First-principles data

formula & symmetry & functional & result \\
\hline
RbBa2CrCl8 & P-1 & r2SCAN+U+rVV10 & Neel temperature 1.9 K; mean field temperature 5.1 K; Curie Weiss temperature -4.9 K; magnon bandwidth 0.89 meV; fastest magnon speed 0.77 km/s \\
C13H8N2OTe & C2 & r2SCAN+rVV10 shifted to the HSE06 gap & calculated onset above band gap 0.08 eV; onset of direct absorption at 10 per μm 2.35 eV; direct absorption at 589 nm 1.6 per μm; efficiency of an ideal solar cell 0.5 μm thick by direct absorption 20.3 % \\